First-principles data

Task: estimate the PBEsol interface lineup with HSE06 oxide band edges result for TiC/HfO₂ (1.8 nm)/SiO₂ (0.77 nm) with 1 N in the oxygen plane and 4 Hf in the contact plane.
Answer: EWF 3.83 eV